* SrHN(100) surface (Cmcm), film 12.9 angstroms in thickness: HSE06 geometric slab thickness excluding atomic radii 12.18 Å, shortest nearest-neighbor distance 1.033 Å
* TlCO2H (Pnna), (001) surface, 5.8 Å film: HSE06 geometric slab thickness excluding atomic radii 4.770 Å, shortest nearest-neighbor distance 1.107 Å
* SrHOI(11-20) surface (P6_3mc), film 10.5 angstroms in thickness: HSE06 geometric slab thickness excluding atomic radii 9.731 Å, shortest nearest-neighbor distance 0.960 Å
* Eu2H3Br(11-20) surface (P-3m1), film 4.0 angstroms in thickness: PBEsol geometric slab thickness excluding atomic radii 2.421 Å, shortest nearest-neighbor distance 2.308 Å
* Ni3Pt2Co(010) surface (Cm), film 5.3 angstroms in thickness: r2SCAN (remark: doubtful: the cells may differ in a second way, such as a distortion that only some of them made, so their differences needn't come from the stated change) geometric slab thickness excluding atomic radii 4.213 Å, shortest nearest-neighbor distance 2.260 Å
* AgF2H (R-3m), (11-20) surface, 3.7 Å film: r2SCAN geometric slab thickness excluding atomic radii 1.930 Å, shortest nearest-neighbor distance 1.139 Å
* MnCrVTi(110) surface (P4mm), film 10.2 angstroms in thickness: r2SCAN (remark: doubtful: the cells may be in different spin or electronic states, so their differences needn't come from the stated change) geometric slab thickness excluding atomic radii 8.404 Å, shortest nearest-neighbor distance 2.360 Å
* La2RhSn4 (Amm2), (010) surface, 6.9 Å film: PBEsol (remark: doubtful: the cell's symmetry or starting geometry may have kept it from a lower structure) geometric slab thickness excluding atomic radii 5.160 Å
* NaBH3 (P-1), (100) surface, 14.3 Å film: r2SCAN geometric slab thickness excluding atomic radii 14.71 Å, shortest nearest-neighbor distance 1.200 Å
* LiF2H (R-3m), (10-10) surface, 5.2 Å film: HSE06 geometric slab thickness excluding atomic radii 5.019 Å, shortest nearest-neighbor distance 1.032 Å
* InTi3(110) surface (Fm-3m), film 9.3 angstroms in thickness: PBEsol (remark: doubtful: the cells may differ in a second way, such as a distortion that only some of them made, so their differences needn't come from the stated change) geometric slab thickness excluding atomic radii 8.015 Å, shortest nearest-neighbor distance 2.640 Å
* FrHPo (Amm2), (010) surface, 12.5 Å film: r2SCAN geometric slab thickness excluding atomic radii 9.856 Å, shortest nearest-neighbor distance 0.751 Å
* Cu4Ag3(100) surface (I4/mmm), film 5.7 angstroms in thickness: r2SCAN (remark: doubtful: the cells may differ in a second way, such as a distortion that only some of them made, so their differences needn't come from the stated change) geometric slab thickness excluding atomic radii 5.012 Å
* In2Pd3As(100) surface (Cmc2_1), film 5.8 angstroms in thickness: PBEsol (remark: doubtful: the cells may differ in a second way, such as a distortion that only some of them made, so their differences needn't come from the stated change) geometric slab thickness excluding atomic radii 4.105 Å
* AuAgRb2H6(100) surface (I4/mmm), film 5.8 angstroms in thickness: HSE06 geometric slab thickness excluding atomic radii 5.262 Å, shortest nearest-neighbor distance 1.628 Å
* Mg2RuH6 (Fm-3m), (111) surface, 7.6 Å film: HSE06 geometric slab thickness excluding atomic radii 5.889 Å, shortest nearest-neighbor distance 1.671 Å
* TlHClBr(010) surface (Cm), film 12.5 angstroms in thickness: PBEsol geometric slab thickness excluding atomic radii 10.71 Å, shortest nearest-neighbor distance 1.376 Å
* ZnCaPH(11-20) surface (R-3m), film 6.0 angstroms in thickness: r2SCAN geometric slab thickness excluding atomic radii 4.211 Å, shortest nearest-neighbor distance 1.648 Å
* CaHOF(100) surface (Pmn2_1), film 8.8 angstroms in thickness: HSE06 geometric slab thickness excluding atomic radii 7.316 Å, shortest nearest-neighbor distance 0.965 Å
* Al2Co3B2(100) surface (Cmmm), film 5.8 angstroms in thickness: PBEsol (remark: doubtful: the cells may differ in a second way, such as a distortion that only some of them made, so their differences needn't come from the stated change) geometric slab thickness excluding atomic radii 5.028 Å
* AlLiRb2H6(110) surface (Fm-3m), film 8.4 angstroms in thickness: HSE06 geometric slab thickness excluding atomic radii 8.023 Å, shortest nearest-neighbor distance 1.666 Å
* CoCaNaH6(110) surface (F-43m), film 9.8 angstroms in thickness: HSE06 geometric slab thickness excluding atomic radii 9.379 Å, shortest nearest-neighbor distance 1.528 Å
* cubic SmH2(111) surface, film 9.4 angstroms in thickness: PBEsol geometric slab thickness excluding atomic radii 7.944 Å, shortest nearest-neighbor distance 2.299 Å
* Ni2RhTe6(10-10) surface (P-31m), film 11.6 angstroms in thickness: r2SCAN (remark: doubtful: the cells may differ in a second way, such as a distortion that only some of them made, so their differences needn't come from the stated change) geometric slab thickness excluding atomic radii 9.918 Å
* KHBr2(11-20) surface (P6_3/mmc), film 12.8 angstroms in thickness: HSE06 geometric slab thickness excluding atomic radii 10.34 Å, shortest nearest-neighbor distance 1.690 Å
* dhcp FeH (P63/mmc), (11-20) surface, 6.5 Å film: r2SCAN geometric slab thickness excluding atomic radii 5.238 Å, shortest nearest-neighbor distance 1.784 Å
* CoCr2Se4 (C2/m), (001) surface, 10.9 Å film: PBEsol geometric slab thickness excluding atomic radii 9.671 Å
* IrNaK2H6(110) surface (Fm-3m), film 11.3 angstroms in thickness: HSE06 geometric slab thickness excluding atomic radii 10.73 Å, shortest nearest-neighbor distance 1.641 Å
* YbAl2Ge2 (P-3m1), (0001) surface, 13.5 Å film: r2SCAN (remark: doubtful) geometric slab thickness excluding atomic radii 11.56 Å
* NiMg2O3(11-20) surface (P-3m1), film 4.5 angstroms in thickness: HSE06 geometric slab thickness excluding atomic radii 2.914 Å
* Au3BaSi(11-20) surface (R3m), film 13.5 angstroms in thickness: r2SCAN (remark: doubtful: the cells may differ in a second way, such as a distortion that only some of them made, so their differences needn't come from the stated change) geometric slab thickness excluding atomic radii 13.35 Å, shortest nearest-neighbor distance 2.397 Å
* Pb5Se2Te3(100) surface (Immm), film 6.7 angstroms in thickness: HSE06 (remark: doubtful: the cell's symmetry or starting geometry may have kept it from a lower structure) geometric slab thickness excluding atomic radii 4.575 Å